CsCl-type PdIn (-0.8% uniaxial deformation along [110]) was studied in SevenNet-l3i5 (machine-learned potential), where its total energy per atom referenced to zero strain equals 0.029 meV per atom and its applied uniaxial stress (σ > 0 for tension) equals -0.065 GPa. Within DFT (PBEsol), ScHfW4 [F-43m, no. 216] is found to have a D(E) averaged from about 0.2 eV below to about 0.2 eV above E_F of 0.643 states/eV per atom, a G_VRH of 85.37 GPa, a Hill Young's modulus E_H of 226.3 GPa, a single-crystal elastic constant C11 of 308.1 GPa, a single-crystal elastic constant C12 of 169.8 GPa and a single-crystal elastic constant C44 of 98.29 GPa. TaCuGe [P63/mmc, no. 194] (at the lattice parameters of ZrCuGe) was studied in HISS (remark: without LO-TO splitting), where its maximum zone-center phonon frequency (no LO-TO splitting) equals 252 cm⁻¹. Sr3Zn4 [Immm] was studied in DFT (r2SCAN), where its average volume per atom equals 28.7 A^3/atom.